First-principles data

rock-salt SrTe (Fm-3m), +3.6% biaxial strain in the (111) plane by PBEsol => cell volume per atom 37.4 Å3/atom